- the reaction Ir(EtCp)(chd)* → Ir(chd)* + (EtCp)* on Ir(111) precovered with 1.2 (EtCp) per nm², 1.61 nm² cell, chd: 1,3-cyclohexadiene: r2SCAN+rVV10//rev-vdW-DF2 (remark: the same calculation in rev-vdW-DF2 missed its lab check on clean surfaces' barriers; DFT didn't follow the whole path; the saddle is mainly another motion than the bond's breaking; the clean surface's value is doubtful) coverage-induced shift of the transition-state energy from its clean-surface value, both relative to the gas phase 0.64 eV